Computed values

With Stillinger-Weber (force field), we obtain for orthorhombic Hg3ZnSe4 [Amm2] (at a pressure of 2 GPa) an average volume per atom of 25.8 Å^3/atom.
With DFT-PBEsol, we obtain for cubic Sr3ZnN [Pm-3m] a calculated energy band gap of 0.00 eV.
Calculations on tetragonal RhPtAl2 [P4/mmm] with optPBE-vdW yield an average volume per atom of 14.2 Å^3/atom.
With DFT-PBEsol, we obtain for hexagonal SnN [P-62m] (remark: without LO-TO splitting) a highest Γ-point phonon frequency of 407 cm^-1.